DFT results

crystal  symmetry  case  method  remark  result
amorphous indium gallium zinc oxide with an atomic ratio of In:Ga:Zn = 2:1:1  -  Ga atom (bonded to 4 O; 3.35 Å from the defect) at an O vacancy holding one H (charge +1; as H on metal; the missing O was bonded to 2 Ga and 1 Zn; nearest metals Ga at 1.9 Å, Zn at 1.9 Å, Ga at 2.4 Å, Ga at 2.4 Å and Ga at 3.4 Å)  HSE06 on r2SCAN geometries  such values missed their lab check; a learned potential made the glass  quadrupole coupling C_Q of ⁷¹Ga 12.5 MHz
(11-20)-oriented 180° domain wall in AlN with the wurtzite structure  -  armchair inversion domain wall, biaxial strain of +3% normal to the polar axis  r2SCAN+rVV10  this method missed its lab check  expansion across the wall 4 pm
Si(111) capped by a monolayer of H, one on each topmost Si  -  etch step (*Si)SiF3 + HF(g) → *SiH + SiF4(g) (HF breaking the last Si-Si back bond; once the site has reacted with 2 HF), 1.15 nm² supercell  ωB97M-V//r2SCAN+rVV10  r2SCAN+rVV10 missed its lab check on barriers  activation barrier (from the adsorbed state) 1.76 eV; transition-state energy (relative to the separated reactants) 1.54 eV; reverse barrier (from the adsorbed products) 3.54 eV
wurtzite AlN with 33.3% Dy on the cation sublattice  -  stress-free, single Al<sub>32</sub>Dy<sub>16</sub>N<sub>48</sub> special quasirandom structure, lowest-barrier path found without constraints for polarization reversal in 48 formula units  HSE06 on r2SCAN+rVV10 geometries  4f levels left out  theoretical band gap (at the transition state) 3.61 eV
rutile-phase TiO<sub>2</sub> with 1 substitutional Sn on the Ti sublattice per 8-formula-unit supercell  -  (001) film at +2% biaxial strain, space group P1, the ideal rutile cell's axes a ≤ b, single domain at 0 K and fixed strain  r2SCAN+rVV10 with PBEsol's Born charges and ε∞  this method missed its lab check; functionals disagree on whether it's polar; the cell is polar, so this may be a frozen ferroelectric's response; undoped rutile TiO2 comes out much too soft  lowest principal static permittivity 134; middle principal static permittivity 208; highest principal static permittivity 378
V_O with added N near the a-SiO<sub>2</sub>/a-InGaZnO<sub>4</sub> interface  -  2.2 angstroms inside the InGaZnO<sub>4</sub> (amorphous) from interface 1  r2SCAN meta-GGA  one site in one model; the glass itself may hold the carrier; a nearby site is lower; a lower state of another sort isn't counted; includes a wider rearrangement of the stack; an unsure charge correction; the same calculation in HSE06 missed its lab check  transition level above valence band of amorphous InGaZnO4 (+4/+2) 0.66 eV
SrCo<sub>2</sub>Al<sub>9</sub>  P6/mmm  at the r2SCAN equilibrium geometry  LAK + Boltzmann transport with a constant mean free path  not checked against measurements  transverse orbital magnetoresistance Δρ/ρ (averaged over three axes, with field times mean free path at 100 T nm) 0.77 %; transverse orbital magnetoresistance Δρ/ρ (averaged over three axes, with field times mean free path at 1000 T nm) 23 %; longitudinal orbital magnetoresistance Δρ/ρ (averaged over three axes, with field times mean free path at 100 T nm) 0.26 %; longitudinal orbital magnetoresistance Δρ/ρ (averaged over three axes, with field times mean free path at 1000 T nm) 7.3 %
Al_i in amorphous Ru<sub>80</sub>P<sub>20</sub>  -  initially placed in the largest voids and relaxed, averaged over sites  PBEsol on r2SCAN geometries  the same calculation in r2SCAN missed its lab check; a learned potential made the glass; other atoms move most in some hops; single hops understate the barrier to diffusion  barrier of the easiest single hop 1.30 eV